Compound & Symmetry & Functional & Calculated band gap [eV] \\
\hline
orthorhombic potassium gallium hydride & Pnma & HSE06 & 6.2 \\